DFT results

B6Hf4In2N2PbTi3 (space group #156) was studied in r2SCAN meta-GGA, where its weighted surface energy of the Wulff shape equals 0.63 J/m2, its proportion of the equilibrium particle surface occupied by the dominant facet type equals 80 %, its particle flatness (Wulff model) equals 7.74, its elongation of the Wulff shape equals 1, its sphericity of the Wulff shape equals 0.51 and its E_form (5 nm NP) equals -0.891 eV per atom.
intermetallic Ta9W (space group #65) was studied in r²SCAN+rVV10, where its weighted surface energy of the Wulff shape equals 3.16 J/m2, its proportion of the equilibrium particle surface occupied by the dominant facet type equals 28 %, its particle flatness (Wulff model) equals 1, its elongation of the Wulff shape equals 1.01, its sphericity of the Wulff shape equals 0.97 and its E_form (5 nm NP) equals 0.454 eV per atom.
Within r2SCAN meta-GGA, Ti29N30 (titanium nitride) (space group #156) is found to have a weighted surface energy of the Wulff shape of 0.78 J/m2, a proportion of the equilibrium particle surface occupied by the dominant facet type of 80 %, a particle flatness (Wulff model) of 7.58, an elongation of the Wulff shape of 1, a sphericity of the Wulff shape of 0.50 and an E_form (5 nm NP) of -1.772 eV per atom.
Within r2SCAN meta-GGA, Ir2AgP2Br (space group I4/mmm) (face: (0 0 1)) is found to have a weighted surface energy of the Wulff shape of 0.37 J/m2, a proportion of the equilibrium particle surface occupied by the dominant facet type of 76 %, a particle flatness (Wulff model) of 6.24, an elongation of the Wulff shape of 1, a sphericity of the Wulff shape of 0.56 and an E_form (5 nm NP) of -0.384 eV per atom.